We ran DFT (r2SCAN) on Cd₂Zn₂Ta₂O₉ (P3̄c1) and found that its G is 49 GPa and its modulus of elasticity is 133 GPa.